Simulation summary

formula  space group  theory  remark  highest zone-center phonon frequency [cm-1]
B2AsN  P-4m2  PET-OMAD-S (machine-learned potential)  without LO-TO splitting  820